compound	symmetry	system	method	remark	result
Ni2SeTe	R3m, no. 160	two-dimensional structure, 1 layer	PBE+D3(BJ)	-	average nearest-neighbor distance 2.372 Å; height difference Δz between the highest and lowest atoms 3.558 Å; cell parameter a 3.716 Å
Heusler LiAg2In	Fm-3m	(110) surface, 9.4 Å film	PBE	-	average nearest-neighbor distance 2.810 Å; distance between the top and bottom atomic planes of the slab 7.820 Å; shortest nearest-neighbor distance 2.779 Å
copper tin oxide (CuSnO2)	P4mm, no. 99	two-dimensional structure, 4 layers	PBE+D3(BJ)	-	average nearest-neighbor distance 2.027 Å; height difference Δz between the highest and lowest atoms 14.45 Å; avg. interlayer spacing 4.303 Å
AlAsGaN	P3m1, no. 156	(11-20) face, 7.1 Å film	PBEsol	-	average nearest-neighbor distance 2.002 Å; distance between the top and bottom atomic planes of the slab 6.644 Å; shortest nearest-neighbor distance 1.811 Å
intermetallic W2Mo5	C2/m, no. 12	(100) face, 4.7 Å film	PBEsol	-	average nearest-neighbor distance 2.446 Å; distance between the top and bottom atomic planes of the slab 3.468 Å; shortest nearest-neighbor distance 2.403 Å
PdPt3	Pm-3m	(111) surface, 11.4 Å film	PBE	-	average nearest-neighbor distance 2.784 Å; distance between the top and bottom atomic planes of the slab 9.290 Å; shortest nearest-neighbor distance 2.777 Å
intermetallic Ta2WMo2	Fmmm, no. 69	(010) face, 6.8 Å film	PBEsol	-	average nearest-neighbor distance 2.700 Å; distance between the top and bottom atomic planes of the slab 4.623 Å; shortest nearest-neighbor distance 2.664 Å
B2 NiAl	Pm-3m	(110) surface, 16.2 Å film	PBEsol	-	average nearest-neighbor distance 2.452 Å; distance between the top and bottom atomic planes of the slab 14.32 Å; shortest nearest-neighbor distance 2.387 Å
SnSiO4	P-421m	(100) surface, 8.9 Å film	PBEsol	-	average nearest-neighbor distance 1.798 Å; distance between the top and bottom atomic planes of the slab 8.772 Å; shortest nearest-neighbor distance 1.683 Å
magnesium telluride (MgTe)	P6422, no. 181	(10-10) face, 10.3 Å film	r²SCAN	-	average nearest-neighbor distance 2.747 Å; distance between the top and bottom atomic planes of the slab 7.910 Å; shortest nearest-neighbor distance 2.699 Å
yttrium scandium indium nitride (YSc2InN4)	I-4m2, no. 119	(100) face, 11.5 Å film	PBEsol	-	average nearest-neighbor distance 2.216 Å; distance between the top and bottom atomic planes of the slab 9.396 Å; shortest nearest-neighbor distance 2.158 Å
MoSi2-type Al2Fe	-	(101) face, 14.0 Å film	PBEsol	doubtful	average nearest-neighbor distance 2.436 Å; distance between the top and bottom atomic planes of the slab 13.07 Å; shortest nearest-neighbor distance 2.396 Å
AlB2-type Al2Th	-	(11-20) face, 6.6 Å film	r²SCAN	-	average nearest-neighbor distance 2.797 Å; distance between the top and bottom atomic planes of the slab 4.577 Å; shortest nearest-neighbor distance 2.564 Å
SnO	Pmn21	sheet, 3 layers	r²SCAN+rVV10	-	average nearest-neighbor distance 2.124 Å; height difference Δz between the highest and lowest atoms 14.32 Å; avg. interlayer spacing 5.829 Å
ZnSnSb2	I-42d	(110) surface, 6.7 Å film	r²SCAN	-	average nearest-neighbor distance 2.684 Å; distance between the top and bottom atomic planes of the slab 4.992 Å; shortest nearest-neighbor distance 2.626 Å
GeN2OSi	P21, no. 4	(001) face, 4.8 Å film	PBEsol	-	average nearest-neighbor distance 1.704 Å; distance between the top and bottom atomic planes of the slab 2.913 Å; shortest nearest-neighbor distance 1.681 Å
Pb3STe2	P-3m1, no. 164	(10-10) face, 7.8 Å film	PBE	-	average nearest-neighbor distance 2.949 Å; distance between the top and bottom atomic planes of the slab 7.058 Å; shortest nearest-neighbor distance 2.756 Å
zirconium titanium nitride (Zr2TiN3)	Immm, no. 71	(001) face, 14.1 Å film	PBEsol	-	average nearest-neighbor distance 2.154 Å; distance between the top and bottom atomic planes of the slab 12.35 Å; shortest nearest-neighbor distance 2.053 Å
TiVSi2	Immm	(100) surface, 6.8 Å film	PBEsol	-	average nearest-neighbor distance 2.498 Å; distance between the top and bottom atomic planes of the slab 5.216 Å; shortest nearest-neighbor distance 2.416 Å
intermetallic CrCo2	I4/mmm, no. 139	(100) face, 9.8 Å film	PBEsol	doubtful	average nearest-neighbor distance 2.341 Å; distance between the top and bottom atomic planes of the slab 8.329 Å; shortest nearest-neighbor distance 2.223 Å
titanium nickel silicide (TiNiSi4)	P4/mmm, no. 123	(101) face, 9.5 Å film	r²SCAN	-	average nearest-neighbor distance 2.362 Å; distance between the top and bottom atomic planes of the slab 7.894 Å; shortest nearest-neighbor distance 2.304 Å
GeSi3TaW	Amm2, no. 38	(010) face, 4.6 Å film	PBEsol	-	average nearest-neighbor distance 2.537 Å; distance between the top and bottom atomic planes of the slab 2.868 Å; shortest nearest-neighbor distance 2.481 Å
intermetallic Co3Cu2	C2/m, no. 12	(001) face, 3.9 Å film	PBEsol	-	average nearest-neighbor distance 2.348 Å; distance between the top and bottom atomic planes of the slab 3.119 Å; shortest nearest-neighbor distance 2.285 Å
jervisite (NaO6ScSi2)	-	(001) face, 5.1 Å film	PBEsol	-	average nearest-neighbor distance 1.708 Å; distance between the top and bottom atomic planes of the slab 5.000 Å; shortest nearest-neighbor distance 1.562 Å